Simulation summary

| Compound | Symmetry | System | Method | Result | expt. |
|---|---|---|---|---|---|
| monoclinic SnPtS2Se2 | C2/m | +0.8% uniaxial strain along [001] | HSE06+D3(BJ) | calculated band gap 0.87 eV | - |
| orthorhombic ordered Ge0.5Si0.5O2 | Cmmm | - | vdW-DF | energy of formation -2.18 eV per atom | - |
| tetragonal LiLa2CuO2S2 | P-4m2 | - | PBEsol | bulk modulus 82 GPa | - |
| NiAs-type BaO | P63/mmc | - | LAK | calculated band gap 2.94 eV | BaO (Fm-3m): band gap 4.2 eV (single crystal) |